Calculated properties

Q: What does PBE give for neutral antisite Sb on the As sublattice (Sb(As)) (site 4 of 4) in ordered Ga₀.₆Al₀.₄As₀.₈Sb₀.₂ [R3m, No. 160] (vs. pure elements, 30 atoms/cell)?
A: The formation energy is 0.71 eV.

Task: estimate the PET-OMat-S (machine-learned potential) result for the neutral Si vacancy (V(Si)) in β-trisilicon tetranitride [P6₃/m, No. 176] (28-atom cell, N-rich growth conditions).
Answer: formation energy 8.52 eV

Q: What does PET-OMat-S (machine-learned potential) give for a neutral Hf-on-Nb antisite in HfTaNbC3 [P3m1] (24-atom cell, from the pure elements)?
A: The formation energy is -1.00 eV.

Task: estimate the PET-MAD-S 1.6 (machine-learned potential) result for a neutral Ti vacancy (next to 6 N) in Ti2CN [R-3m] (32-atom cell, from the pure elements).
Answer: formation energy 4.51 eV

Task: estimate the optB88-vdW result for the neutral Ge vacancy (V(Ge)) (site 2 of 2) in Si₃CGe₂ [P3m1, No. 156] (vs. pure elements, 24 atoms/cell) (remark: doubtful: it includes the strain energy of another functional's geometry).
Answer: formation energy 1.09 eV

Task: estimate the optB86b-vdW result for the neutral In vacancy (V(In)) in orthorhombic indium(II) sulfide (32-atom cell, In-rich growth conditions) (remark: doubtful: it includes the strain energy of another functional's geometry).
Answer: formation energy 3.25 eV

Q: What does PBEsol give for the neutral N vacancy (V(N)) (site 2 of 2) in a sheet of Ti₂N₂FBr (vs. pure elements, 24 atoms/cell) (remark: doubtful)?
A: The formation energy is 2.45 eV.

Task: estimate the LDA result for neutral interstitial N (Nᵢ) in Mo₃Ag [P2/m, No. 10] (24-atom cell, Mo-rich growth conditions) (remark: doubtful: it includes the strain energy of another functional's geometry).
Answer: formation energy -1.54 eV

Task: estimate the r2SCAN result for the neutral O vacancy (V(O)) (4-fold site) in ordered Hf₀.₂₅Zr₀.₅Ti₀.₂₅O₂ [I-4, No. 82] (vs. pure elements, 24 atoms/cell) (remark: doubtful: it includes the strain energy of another functional's geometry).
Answer: formation energy 6.08 eV

Task: estimate the PBEsol result for the neutral Ni vacancy (V(Ni)) in rutile nickelous fluoride (24-atom cell, F-rich growth conditions).
Answer: formation energy -2.37 eV

Q: What does LDA give for a neutral Zr vacancy in ZrN [P63/mmc] (36-atom cell, N-rich) (remark: doubtful: it includes the strain energy of another functional's geometry)?
A: The formation energy is 0.78 eV.

Q: What does PBE+D4 give for the neutral Ga vacancy (V(Ga)) (site 2 of 3) in ordered Ga₀.₇₅Al₀.₂₅As [P3m1, No. 156] (vs. pure elements, 32 atoms/cell) (remark: doubtful: it includes the strain energy of another functional's geometry)?
A: The formation energy is 3.38 eV.